{"formula": "rhombohedral TiNbCN", "sg": "R3m", "case": "(11-20) surface, d_slab = 9.3 Å", "xc": "PBE", "near-Fermi-level density of states (DOS, window half-width ≈ 0.2 eV) [states/eV per atom]": 0.373}
{"formula": "Mo", "sg": "Im-3m", "case": "(111) surface, 5.4 Å film", "xc": "PBE", "near-Fermi-level density of states (DOS, window half-width ≈ 0.2 eV) [states/eV per atom]": 1.284}
{"formula": "TaW2", "sg": "Fmmm", "case": "(001) surface, 13.6 Å film", "xc": "PW91", "near-Fermi-level density of states (DOS, window half-width ≈ 0.2 eV) [states/eV per atom]": 0.615}
{"formula": "orthorhombic HfTa2Ge2Si4", "sg": "C222", "case": "(001) surface, d_slab = 20.1 Å", "xc": "optB86b-vdW", "near-Fermi-level density of states (DOS, window half-width ≈ 0.2 eV) [states/eV per atom]": 0.432}
{"formula": "C11b molybdenum digermanide", "case": "(001) surface, d_slab = 12.3 Å", "xc": "PBE+rVV10L", "near-Fermi-level density of states (DOS, window half-width ≈ 0.2 eV) [states/eV per atom]": 0.629}
{"formula": "tetragonal YFe2Si2", "sg": "I4/mmm", "case": "(100) surface, d_slab = 5.9 Å", "xc": "revPBE", "remark": "doubtful", "near-Fermi-level density of states (DOS, window half-width ≈ 0.2 eV) [states/eV per atom]": 1.215}
{"formula": "HfZrSi2", "sg": "P21/m", "case": "(010) surface, 5.7 Å film", "xc": "PBE", "near-Fermi-level density of states (DOS, window half-width ≈ 0.2 eV) [states/eV per atom]": 0.403}
{"formula": "kagome iron germanide", "case": "(10-10) surface, d_slab = 14.3 Å", "xc": "LDA", "near-Fermi-level density of states (DOS, window half-width ≈ 0.2 eV) [states/eV per atom]": 0.770, "DOS spin polarization near E_F [%]": -43.67, "largest local magnetic moment (spin contribution) [Bohr magnetons]": 2.189}